* Fe6CoPt (space group Pmmm), Au incorporated on the Pt sublattice, site fraction 1/4: GGA-PBEsol near-Fermi-level density of states (DOS, window half-width ≈ 0.4 eV) 0.793 states/eV per atom, DOS spin polarization near E_F -33.42 %, net μ_spin per cell 71.56 μ_B, largest local spin magnetic moment μ_spin 2.751 μ_B